We ran r²SCAN on LiMgF3 (R3c) and found that its average volume per atom is 9.9 Å3/atom.

We ran our DFT code (PBEsol) on SiC: 4H-SiC with 3 C removed, structure e53682 and found that its ΔE vs. initial structure is -0.48 eV.

We ran Quantum ESPRESSO (PBE) on 3C-C (thickness 20 µm, doping 4e15 cm⁻³) and found that its BV is 2700 V, its field at which the electron ionization coefficient α equals 10⁴ cm⁻¹ is 5.72 MV/cm and its hole ionization threshold is 6.30 eV.

We ran learned potential, on a structure that it relaxed and DFT didn't on the (112) face of D022-TiGa3 (I4/mmm, #139) and found that its MLIP adsorption energy E_ads of H at the MLIP-relaxed geometry is -0.13 eV, its MLIP adsorption energy E_ads of O at the MLIP-relaxed geometry is -0.79 eV and its ΔE_ads(H*) − ΔE_ads(O*) (MLFF energies, MLFF-optimised structures) is 0.67 eV.

When Sr3Ti2Ta2O12 (R32, #155) is calculated with r²SCAN, the mass per unit volume is 6.24 g/cc, the formation energy with respect to competing phases is 32 meV atom⁻¹ and the cohesive energy per atom is 6.75 eV atom⁻¹.

We ran VASP (PBEsol with hybrid band edges) on Nb-doped WS2 (10^19.5 cm⁻³) grown at 700 °C with an anion share of 0.7 and found that its log₁₀(p/cm⁻³) is 18.28 and its supersaturation in energy terms is -0.344 eV.

When the (0001) face of Li2Ce4N4S3 (R-3m, #166) is calculated with r2SCAN+rVV10, the surface energy σ is 0.48 J/m².

We ran r²SCAN on CaCoGe (Pnma, #62) and found that its average volume per atom is 18.4 Å3/atom.

We ran r2SCAN+U on lead metavanadate (PbV2O6) (C2/m, #12) and found that its average volume per atom is 13.1 Å3/atom.

When Na3MoO4Br (P4/nmm, #129) is calculated with an optimally tuned hybrid (PBE-based), the short-range HFX fraction αSR (tuned) is 55.0 % and the Wannier function spread (tuning orbital) is 1.64 Å².

We ran GGA-PBE on the (110) face of BaAl4 (I4/mmm, #139) and found that its work function φ is 3.46 eV.

We ran HSE on K2Sn2S5 (C2/c) and found that its theoretical VBM–CBM gap is 2.40 eV. In the lab, it shows a band gap of 2.36 eV (monoclinic).

We ran r²SCAN on K12VO4(PO4)3 (Pm, #6) (no spin) and found that its theoretical VBM–CBM gap is 4.31 eV.

We ran r²SCAN on defect chalcopyrite zinc indium selenide and found that its magnetic moment is 0.00 μB per atom.

We ran our DFT code (PBEsol) on Si: silicon with 3 O and 1 Si added, structure aae8f5 and found that its ΔE vs. initial structure is -0.97 eV.

When In2Hf4N3 (R-3m, #166) is calculated with r²SCAN, the mass per unit volume is 11.76 g/cc, the formation energy with respect to competing phases is 41 meV atom⁻¹, the cohesive energy per atom is 6.29 eV atom⁻¹ and the total DOS at the Fermi energy is 0.21 per eV per atom.